DFT results

Within r²SCAN, Co3 Cu1 Pt12 (P4/mmm) is found to have a Co 3d PDOS per atom integrated over occupied states of 7.5, a centre of gravity of the occupied Co 3d states with respect to the Fermi energy of -2.81 eV, a Pt 5d PDOS per atom integrated over occupied states of 9.0, a centre of gravity of the occupied Pt 5d states with respect to the Fermi energy of -3.59 eV, a Cu 3d PDOS per atom integrated over occupied states of 9.7 and a centre of gravity of the occupied Cu 3d states with respect to the Fermi energy of -2.31 eV. Within r²SCAN, B6 Ni21 Sb2 (Fm3̄m) is found to have a Ni 3d PDOS per atom integrated over occupied states of 8.8, a centre of gravity of the occupied Ni 3d states with respect to the Fermi energy of -2.22 eV, a B 2p PDOS per atom integrated over occupied states of 2.8, a centre of gravity of the occupied B 2p states with respect to the Fermi energy of -4.82 eV, a Sb 5s PDOS per atom integrated over occupied states of 1.6 and a centre of gravity of the occupied Sb 5s states with respect to the Fermi energy of -11.07 eV. Within r²SCAN, Ca2 Zn7 (R3̄m) is found to have a Zn 3d PDOS per atom integrated over occupied states of 10 and a centre of gravity of the occupied Zn 3d states with respect to the Fermi energy of -7.52 eV. Within r²SCAN, Zr4Co7Ge6 (Im-3m) is found to have a Ge 4p PDOS per atom integrated over occupied states of 3.0 and a centre of gravity of the occupied Ge 4p states with respect to the Fermi energy of -3.88 eV. RaHBr (P4/nmm) was studied in r2SCAN+rVV10, where its H 1s PDOS per atom integrated over occupied states equals 1.7, its centroid of the occupied H 1s PDOS (E_VBM = 0) equals -0.53 eV, its Br 4p PDOS per atom integrated over occupied states equals 5.8 and its centroid of the occupied Br 4p PDOS (E_VBM = 0) equals -2.19 eV. YCuSn (P63mc) was studied in r²SCAN, where its Sn 5p PDOS per atom integrated over occupied states equals 3.3 and its centre of gravity of the occupied Sn 5p states with respect to the Fermi energy equals -2.72 eV. B3 Li6 O9 Y1 (P2₁/c) was studied in r²SCAN, where its Y 4d PDOS per atom integrated over occupied states equals 1.1, its centroid of the occupied Y 4d PDOS (E_VBM = 0) equals -3.04 eV, its B 2p PDOS per atom integrated over occupied states equals 1.1, its centroid of the occupied B 2p PDOS (E_VBM = 0) equals -4.20 eV, its O 2p PDOS per atom integrated over occupied states equals 5.1 and its centroid of the occupied O 2p PDOS (E_VBM = 0) equals -2.51 eV. Ru3RhGa4 (Pmmm) was studied in r²SCAN, where its Ga 4p PDOS per atom integrated over occupied states equals 2.0 and its centre of gravity of the occupied Ga 4p states with respect to the Fermi energy equals -4.08 eV.